Q: What does rev-vdW-DF2 give for the Co(CO)3(NO)/Co(0001) adsorption system (remark: a ligand is bound by another atom than usual; some starts fell apart, so it may be short-lived)?
A: The Co-O bond length within the adsorbate is 2.01 Å and the N-O bond length within the adsorbate is 1.28 Å.